Q: What does LDA (charged gate) give for CN|Si1Ge1Si1|F at −2.1% strain with 20×10¹² electrons per cm²?
A: The applied gate bias is -1.84 V and the SiO₂-equivalent thickness of the total gate capacitance is 1.68 nm.

Task: estimate the r2SCAN+rVV10 result for Hf2N2S (P-3m1).
Answer: average volume per atom 14.1 Å3/atom

Q: What does r2SCAN+rVV10 give for Tl<sub>3</sub>AsS<sub>4</sub> (I-43m)?
A: The theoretical density is 6.20 g/cm³, the energy relative to the most stable decomposition products is 45 meV atom⁻¹ and the atomisation energy per atom is 3.13 eV atom⁻¹.
When Tl3AsS4 (Pnma) is measured, the density is 6.2 g/cm³.

Task: estimate the r2SCAN result for SrRu6P4 (P-6m2).
Answer: magnetic moment 0.00 μB/atom